Computed values

Calculations on Zn2ScMg in Fm-3m, cubic with LDA yield a V/N of 16.3 A^3/atom.

Calculations on YRu2Ga2B in P4/mmm with r2SCAN yield a V/N of 15.6 A^3/atom.

Calculations on Ag3Na2KSbP in R3m, rhombohedral with BEEF-vdW yield a V/N of 26.4 A^3/atom.

Calculations on AuCs4HCl2 in P2/m, monoclinic (+1.5% uniaxial deformation along [010]) with PBEsol yield a V/N of 40.4 A^3/atom.

With PBEsol, we obtain for Hf2SiO in P63/mmc (+1.5% biaxial strain in the (0001) plane) a V/N of 14.5 A^3/atom.

With optB88-vdW, we obtain for IrCrSe in Cmcm, orthorhombic a V/N of 18.3 A^3/atom.

With r2SCAN, we obtain for WMo2Nb3B6 in C2, monoclinic a V/N of 10.8 A^3/atom.

With HSE06, we obtain for InB3P4 in Cm, monoclinic a V/N of 14.5 A^3/atom.

With MS-B86bl, we obtain for AlCaSiN3 in P2_1, monoclinic a V/N of 12.0 A^3/atom.

With BEEF-vdW, we obtain for Hf2SnPtSe8 in P2/m a V/N of 27.7 A^3/atom.

Calculations on CdZnS2 in P-4m2 (-0.8% uniaxial strain along [001]) with PBEsol yield a V/N of 21.8 A^3/atom.

With r2SCAN+D3(BJ)-ATM, we obtain for SrCa2As2 in P-3m1 (-2.4% biaxial strain in the (0001) plane) a V/N of 29.4 A^3/atom.

Calculations on CuAu-ordered GaP0.5As0.5 with r2SCAN yield a V/N of 21.5 A^3/atom.

With PBEsol, we obtain for ordered Ge0.3Si0.7 in I-4m2, tetragonal a V/N of 20.8 A^3/atom.

With HSE06, we obtain for CaGeIn4O8 in R3m a V/N of 13.9 A^3/atom.

With HSE06, we obtain for Y4As3N in Pm-3m a V/N of 22.3 A^3/atom.